First-principles data

Calculations on Au2ZnIn [P21/m] with DFT-r2SCAN yield a mean Bader charge (Au) of -0.65 e, a mean Bader charge (Zn) of 0.53 e and a mean Bader charge (In) of 0.77 e.
Calculations on Ni₅Ba₂Ge₃ [Ibam, No. 72] with DFT-r2SCAN yield a mean Bader charge (Ba) of 1.30 e, a mean Bader charge (Ni) of -0.31 e and a mean Bader charge (Ge) of -0.35 e.
Calculations on NiLiCs₂Br₆ [P3̄m1, No. 164] with r2SCAN+U+rVV10 yield a mean Bader charge (Cs) of 0.85 e, a mean Bader charge (Li) of 0.90 e, a mean Bader charge (Ni) of 0.99 e and a mean Bader charge (Br) of -0.60 e.
Calculations on La2Co2Zn2C [C2/m] with DFT-r2SCAN yield a mean Bader charge (La) of 1.50 e, a mean Bader charge (Co) of -0.31 e, a mean Bader charge (Zn) of -0.54 e and a mean Bader charge (C) of -1.31 e.